DFT results

Ge2 Ni2 Y1 (space group I4/mmm, #139)
functional: r2SCAN+rVV10
width of the hyperbolic range of photon energy: 0.00 eV
chroma C*: 2
lightness L*: 69
redness a*: 0.00
yellowness b*: -2
least plasma energy over polarisations: 4.49 eV

Sm1 Sn12 Th3 (space group P4/mmm, #123)
functional: r2SCAN
width of the hyperbolic range of photon energy: 0.00 eV
chroma C*: 2
lightness L*: 85.9
redness a*: 0.00
yellowness b*: 2
least plasma energy over polarisations: 6.06 eV

1T-PtSe2 (space group P-3m1, #164)
functional: r2SCAN
width of the hyperbolic range of photon energy: 0.00 eV
chroma C*: 5
lightness L*: 79
redness a*: 0.00
yellowness b*: -5
least plasma energy over polarisations: 1.91 eV

Ba1 In3 Pd2 (space group P6/mmm, #191)
functional: r2SCAN
width of the hyperbolic range of photon energy: 0.00 eV
chroma C*: 11
lightness L*: 80
redness a*: 3
yellowness b*: 10
least plasma energy over polarisations: 5.33 eV

Os1 Zr5 (space group C2/m, #12)
functional: r2SCAN
width of the hyperbolic range of photon energy: 0.00 eV
chroma C*: 0.0
lightness L*: 78.2
redness a*: 0.00
yellowness b*: 0.0
least plasma energy over polarisations: 3.23 eV

Fe1 Ga1 Ta4 (space group P3m1, #156)
functional: r2SCAN
width of the hyperbolic range of photon energy: 0.00 eV
chroma C*: 2
lightness L*: 80
redness a*: 0.00
yellowness b*: 2
least plasma energy over polarisations: 2.40 eV

Cs6ReAs4 (space group P63mc)
functional: r2SCAN+rVV10
width of the hyperbolic range of photon energy: 0.00 eV
chroma C*: 12
lightness L*: 52
redness a*: -11
yellowness b*: 2
least plasma energy over polarisations: 0.56 eV

Al3 Li1 Rh1 (space group Cmcm, #63)
functional: r2SCAN+rVV10
width of the hyperbolic range of photon energy: 0.00 eV
chroma C*: 3
lightness L*: 75
redness a*: -1
yellowness b*: 3
least plasma energy over polarisations: 4.08 eV